Calculated properties

At the a mean-field microkinetic model on optB88-vdW//rev-vdW-DF2 (worse than guessing on published processes) level, thermal ALD of CoSi on Co/Si-terminated CoSi(100) using Co$_{2}$(CO)$_{8}$ and then SiH$_{4}$ (doses: 10 Pa for 2 s then 100 Pa for 10 s, with 5 s purges) (remark: this model missed its lab check; growth from the precursor alone may be false; the model has no sink for the precursor's carbon, so any that stays limits growth; self-limited growth, off the film's composition, with solid SiC favoured) shows a net number of Co atoms deposited per unit area per cycle at 100 °C of 1.4 atoms/nm² and a net number of Si atoms deposited per unit area per cycle at 100 °C of 2.7 atoms/nm².